Computed values

Formula, Method, Remark, log10(kf/s⁻¹) at 200 °C, log10(kf/s⁻¹) at 300 °C, log10(kf/s⁻¹) at 400 °C, "300 °C reverse rate constant per site at unit coverages, log10(k/s⁻¹)", log10 of the reactive sticking coefficient at 300 °C
elementary step AlClI2* → AlClI* + I* on D0₂₃-type ZrAl3(110) with Al termination, harmonic transition-state theory on RPBE//rev-vdW-DF2, the saddle is mainly another motion than the bond's breaking, 12.1, 12.1, 12.2, 9.5, 0.0